Simulation summary

formula  symmetry  functional  ΔH_mix relative to SrZrO3 (I4/mcm) and CaZrO3 (I4/mcm) [meV/atom]
SrCaZr2O6  I-42m, #121  GGA-PBEsol  -0.940